We ran r2SCAN on AgCu2PS4 in I-42m and found that its pressure coefficient of the band gap dE_g/dP is 58.1 meV/GPa, its calculated band gap volume deformation potential is -4.56 eV, its calculated rate of change of the minimum vertical gap with the natural logarithm of volume is -4.47 eV and its hydrostatic bulk modulus is 78.5 GPa.
We ran r²SCAN+rVV10 on Tb7CoI12 in R-3 (remark: 4f levels left out) and found that its pressure coefficient of the band gap dE_g/dP is -123 meV/GPa, its calculated band gap volume deformation potential is 2.66 eV, its calculated rate of change of the minimum vertical gap with the natural logarithm of volume is 2.48 eV and its hydrostatic bulk modulus is 21.6 GPa.
We ran r²SCAN+rVV10 on C6H16CoN10O8 in P-1 and found that its pressure coefficient of the band gap dE_g/dP is -10.9 meV/GPa, its calculated band gap volume deformation potential is 0.24 eV, its calculated rate of change of the minimum vertical gap with the natural logarithm of volume is 0.21 eV, its d ln M/d ln V is 0.00 and its hydrostatic bulk modulus is 22.3 GPa.
We ran r²SCAN+rVV10 on Ba2HgSb2 in Cmc21 and found that its pressure coefficient of the band gap dE_g/dP is 41.5 meV/GPa, its calculated band gap volume deformation potential is -1.31 eV, its calculated rate of change of the minimum vertical gap with the natural logarithm of volume is -1.31 eV and its hydrostatic bulk modulus is 31.5 GPa.
We ran r²SCAN+U on KSrCrO4 in Pnma and found that its pressure coefficient of the band gap dE_g/dP is -10.5 meV/GPa, its calculated band gap volume deformation potential is 0.63 eV, its calculated rate of change of the minimum vertical gap with the natural logarithm of volume is 0.63 eV, its d ln M/d ln V is 0.12 and its hydrostatic bulk modulus is 60.4 GPa.
We ran r2SCAN on LiZrIrSn in F-43m and found that its pressure coefficient of the band gap dE_g/dP is 3.3 meV/GPa, its calculated band gap volume deformation potential is -0.49 eV, its calculated rate of change of the minimum vertical gap with the natural logarithm of volume is -1.44 eV and its hydrostatic bulk modulus is 150 GPa.
When Ca2MnTe3 in Cmcm is calculated with r²SCAN+rVV10, the pressure coefficient of the band gap dE_g/dP is -72.4 meV/GPa, the calculated band gap volume deformation potential is 2.20 eV, the calculated rate of change of the minimum vertical gap with the natural logarithm of volume is 1.18 eV, the d ln M/d ln V is 0.08 and the hydrostatic bulk modulus is 30.4 GPa.
When C6H7N2NaO6 in P-1 is calculated with r²SCAN+rVV10, the pressure coefficient of the band gap dE_g/dP is -5.0 meV/GPa, the calculated band gap volume deformation potential is 0.11 eV, the calculated rate of change of the minimum vertical gap with the natural logarithm of volume is 0.11 eV and the hydrostatic bulk modulus is 21.6 GPa.
We ran r²SCAN+U on KNiAsO4 in R-3 and found that its pressure coefficient of the band gap dE_g/dP is 31.5 meV/GPa, its calculated band gap volume deformation potential is -2.17 eV, its calculated rate of change of the minimum vertical gap with the natural logarithm of volume is -2.15 eV, its d ln M/d ln V is 0.00 and its hydrostatic bulk modulus is 68.8 GPa.
When K3TiCl6 in P21/c is calculated with r²SCAN+U+rVV10, the pressure coefficient of the band gap dE_g/dP is 21.1 meV/GPa, the calculated band gap volume deformation potential is -0.47 eV, the calculated rate of change of the minimum vertical gap with the natural logarithm of volume is -0.54 eV, the d ln M/d ln V is 0.11 and the hydrostatic bulk modulus is 22.3 GPa.
When Pb3O2I2 in Pnma is calculated with r²SCAN+rVV10, the pressure coefficient of the band gap dE_g/dP is -83.9 meV/GPa, the calculated band gap volume deformation potential is 1.87 eV, the calculated rate of change of the minimum vertical gap with the natural logarithm of volume is 0.74 eV and the hydrostatic bulk modulus is 22.3 GPa.
We ran r²SCAN+rVV10 on HgZnTe2 in Cm and found that its pressure coefficient of the band gap dE_g/dP is 72.2 meV/GPa, its calculated band gap volume deformation potential is -3.43 eV, its calculated rate of change of the minimum vertical gap with the natural logarithm of volume is -3.43 eV and its hydrostatic bulk modulus is 47.5 GPa.